DFT results

crystal & symmetry & case & theory & remark & ΔE$_{sub}$ [eV] \\
\hline
antiperovskite SnSr$_3$O & Pm$\bar{3}$m, cubic & lutetium on the strontium site (Lu$_\text{Sr}$), 1 out of 24 & LDA & doubtful: it includes the strain energy of another functional's geometry & 0.6 \\
4H(b)-TaSe$_2$ & - & antimony on the selenium site (Sb$_\text{Se}$) (site 2 of 2), 1 out of 32 & MACE-MPA-0 (machine-learned potential) & doubtful: it includes the strain energy of another functional's geometry & 1.8 \\
Sb4Te3 & R-3m & Ti substituting for Sb (6-fold site), 1 in 16 & HSE06 & doubtful: it includes the strain energy of another functional's geometry & -1.7 \\
L12-ordered PtFe$_3$ & - & antimony on the platinum site (Sb$_\text{Pt}$), 1 out of 8 & BEEF-vdW & doubtful: it includes the strain energy of another functional's geometry & 0.7 \\
K2AuMnBr6 & P-1 & Pb substituting for K, 1 in 6 & r2SCAN & - & 1.7 \\
Ca$_4$Sr$_4$Ba$_5$ & P$\bar{1}$, triclinic & lanthanum on the strontium site (La$_\text{Sr}$), 1 out of 8 & r2SCAN & - & 0.5 \\
InScTe$_3$ & Cc, monoclinic & lutetium on the scandium site (Lu$_\text{Sc}$), 1 out of 6 & HSE06 & doubtful: it includes the strain energy of another functional's geometry & -0.3 \\
Co$_2$Mg$_2$Ge & C2/m, monoclinic & silicon on the germanium site (Si$_\text{Ge}$), 1 out of 6 & PET-OMat-S (machine-learned potential) & - & -0.5 \\
ZnGaInO$_4$ & R3m, rhombohedral & calcium on the indium site (Ca$_\text{In}$), 1 out of 4 & r2SCAN & - & -0.8 \\
NbS & P3m1, trigonal & molybdenum on the niobium site (Mo$_\text{Nb}$), 1 out of 18 & PET-OMAD-S (machine-learned potential) & - & 1.3 \\
VTa$_7$C$_8$ & P$\bar{1}$, triclinic & silicon on the carbon site (Si$_\text{C}$) (site 4 of 4), 1 out of 16 & r2SCAN+SOC & doubtful: it includes the strain energy of another functional's geometry & 2.9 \\
SrAgCuSi2 & I-4m2 & Cd substituting for Ag, 1 in 5 & r2SCAN+SOC & doubtful: it includes the strain energy of another functional's geometry & 0.1 \\
V$_2$O$_5$ & C2/m, monoclinic & nitrogen on the oxygen site (N$_\text{O}$) (3-fold site), 1 out of 20 & r2SCAN & - & 4.7 \\
Al4As3Sb & Cm & Cd substituting for Al (site 3 of 6), 1 in 24 & HSE06 & doubtful: it includes the strain energy of another functional's geometry & 1.5 \\
Sc2CuSe & P21/m & Te substituting for Se, 1 in 8 & BEEF-vdW & doubtful: it includes the strain energy of another functional's geometry & 1.3 \\
A15 V3Sb & Pm-3n & Sn substituting for Sb, 1 in 8 & vdW-DF-cx & doubtful: it includes the strain energy of another functional's geometry & 0.5 \\
ordered PtS$_{0.4}$Se$_{1.2}$Te$_{0.4}$ & P1, triclinic & antimony on the tellurium site (Sb$_\text{Te}$) (site 1 of 2), 1 out of 4 & rVV10 & - & 0.0 \\
Mn$_2$N & P$\bar{3}$1m, trigonal & oxygen on the nitrogen site (O$_\text{N}$) (site 1 of 2), 1 out of 9 & r2SCAN+rVV10 & - & -0.6 \\
Al$_2$Ta$_3$C & P4$_1$32, cubic & indium on the aluminum site (In$_\text{Al}$), 1 out of 8 & r2SCAN & - & 1.1 \\
Ti & C2/m, monoclinic & substitutional scandium dopant (Sc$_\text{Ti}$) (site 1 of 2), 1 out of 36 & PBEsol & - & 0.3 \\
SiC2N4 & Pn-3m & Be substituting for C, 1 in 16 & r2SCAN & - & 2.7 \\
SnPd$_5$ & R32, rhombohedral & gold on the palladium site (Au$_\text{Pd}$) (next to 10 Pd and 2 Sn), 1 out of 20 & r2SCAN & - & 0.1 \\
WHfSi$_2$C$_4$ & P3m1, trigonal & germanium on the carbon site (Ge$_\text{C}$) (next to 4 Si), 1 out of 16 & WC & doubtful: it includes the strain energy of another functional's geometry & 2.2 \\
AuCs$_4$HCl$_2$ & P2/m, monoclinic & sulfur on the chlorine site (S$_\text{Cl}$) (site 1 of 2), 1 out of 8 & r2SCAN+rVV10 & doubtful: it includes the strain energy of another functional's geometry & 3.3 \\
SnRh$_3$Sr$_2$ & R$\bar{3}$m, rhombohedral & sodium on the strontium site (Na$_\text{Sr}$), 1 out of 8 & rev-vdW-DF2 & doubtful: it includes the strain energy of another functional's geometry & 1.1 \\
ordered W$_{0.75}$Mo$_{0.25}$S$_{0.75}$Se$_{1.25}$ & P3m1, trigonal & chlorine on the selenium site (Cl$_\text{Se}$) (site 1 of 5), 1 out of 15 & PET-OMat-S (machine-learned potential) & doubtful: it includes the strain energy of another functional's geometry & 0.5 \\
PtCs$_2$P$_2$ & C2/c, monoclinic & carbon on the phosphorus site (C$_\text{P}$), 1 out of 12 & r2SCAN & doubtful: it includes the strain energy of another functional's geometry & 3.3 \\
La2Pt2Pd4B & I4/mmm & Ni substituting for Pt, 1 in 8 & r2SCAN & - & 1.4 \\
In$_2$Pt$_9$Mo & P4/mmm, tetragonal & zinc on the platinum site (Zn$_\text{Pt}$) (site 3 of 4), 1 out of 18 & HSE06 & doubtful: it includes the strain energy of another functional's geometry & -0.1 \\
Y$_2$H$_2$ClI$_3$ & P3m1, trigonal & bromine on the chlorine site (Br$_\text{Cl}$), 1 out of 4 & r2SCAN+D3(BJ)-ATM & - & 0.4 \\
β-CuPd & - & silver on the palladium site (Ag$_\text{Pd}$), 1 out of 16 & r2SCAN+SOC & - & 0.1 \\
CuNi$_4$La & F$\bar{4}$3m, cubic & cadmium on the copper site (Cd$_\text{Cu}$), 1 out of 4 & r2SCAN & - & -0.7 \\